Calculated properties

Within r2SCAN meta-GGA, Zn2Pd9Sc [P4/mmm, No. 123] is found to have a plasma energy ħω_p of 4.40 eV, a root mean square (RMS) electron velocity on the Fermi surface of 3.37 ×10⁵ m/s, a product of resistivity and mean free path of 10.4 ×10⁻¹⁶ Ω m², a minimum plasma frequency of 3.79 eV, an ωp,max of 4.67 eV and a ρ × λ (best axis) of 9.54 ×10⁻¹⁶ Ω m².
Zn2LaGe2 [I4/mmm, No. 139] was studied in r2SCAN meta-GGA, where its plasma energy ħω_p equals 5.26 eV, its root mean square (RMS) electron velocity on the Fermi surface equals 7.54 ×10⁵ m/s, its product of resistivity and mean free path equals 14.2 ×10⁻¹⁶ Ω m², its minimum plasma frequency equals 4.21 eV, its ωp,max equals 6.91 eV and its ρ × λ (best axis) equals 8.89 ×10⁻¹⁶ Ω m².
Within r2SCAN meta-GGA, Ga9Pt2Ca3 [Immm, No. 71] is found to have a plasma energy ħω_p of 3.77 eV, a root mean square (RMS) electron velocity on the Fermi surface of 5.69 ×10⁵ m/s, a product of resistivity and mean free path of 21.6 ×10⁻¹⁶ Ω m², a minimum plasma frequency of 2.45 eV, an ωp,max of 4.52 eV and a ρ × λ (best axis) of 16.0 ×10⁻¹⁶ Ω m².
Sn3PdLa3 [C2/m, No. 12] was studied in r2SCAN meta-GGA, where its plasma energy ħω_p equals 1.46 eV, its root mean square (RMS) electron velocity on the Fermi surface equals 1.92 ×10⁵ m/s, its product of resistivity and mean free path equals 52.9 ×10⁻¹⁶ Ω m², its minimum plasma frequency equals 1.13 eV, its ωp,max equals 1.74 eV and its ρ × λ (best axis) equals 36.7 ×10⁻¹⁶ Ω m².